Simulation summary

formula, case, method, remark, result
Si vacancy near the interface of coherently strained Ge on Si(001), "0.7 Å inside Si, measured from interface 1, 2 Ge + 2 Si bonded", hybrid DFT (HSE06), one site in one model; this method missed its lab check, "a_iso (29Si, atom with the most spin, q = -2) -185.7 MHz"
O vacancy with added H near the SiO2/Si(001) interface, 0.3 angstroms inside the silicon from interface 1, hybrid DFT (HSE06), one site in one model; its depth differs with its charge; this method missed its lab check, "a_iso (29Si, atom with the most spin, q = 0) -463.5 MHz"
silicon vacancy (V_Si) in the vicinity of the Si(001)-Si3N4 interface, "5.4 Å deep on the Si side of interface 1, 4 Si bonds at the site", hybrid DFT (HSE06), one site in one model; this method missed its lab check, "a_iso (29Si, atom with the most spin, q = +1) -98.3 MHz"
C vacancy with added 3 H near the interface of SiO2 on the polar faces of 4H-SiC, "3.8 Å from the SiO2/4H-SiC(0001) Si-face interface (interface 1), on the 4H-SiC side", hybrid DFT (HSE06), one site in one model; this method missed its lab check, "a_iso (29Si, atom with the most spin, q = 0) -281.8 MHz"
near-interfacial nitrogen vacancy in the Si4O5N2/Si(001) system, "at a depth of 1.7 Å in amorphous Si4O5N2 from interface 1, 3-fold coordinated by Si", hybrid DFT (HSE06), one site in one model; the carrier is trapped on other atoms nearby; its rebonding leaves an atom further out short of a bond; this method missed its lab check, "a_iso (29Si, atom with the most spin, q = 0) -253.7 MHz"
interstitial-type H defect near the interface of an orthorhombic HfO2(100) layer on non-crystalline SiO2, "site in a-SiO2 at 6.4 Å from interface no. 1, bound to 1 O in the +1 state and to 1 Si in the -1 state", hybrid DFT (HSE06), "one site in one model; the H stays a proton, with its electrons on the stack's own atoms; this method missed its lab check", "a_iso (29Si, atom with the most spin, q = 0) -1238.8 MHz"
V_Ge near the SiO2/Si0.75Ge0.25(001) interface with Si0.75Ge0.25 coherently strained to Si, "6.1 Å from interface 2 on the Si0.75Ge0.25 side, at a site with 1 Ge and 3 Si nearest neighbours", hybrid DFT (HSE06), one site in one model; this method missed its lab check, "a_iso (29Si, atom with the most spin, q = -1) -438.1 MHz"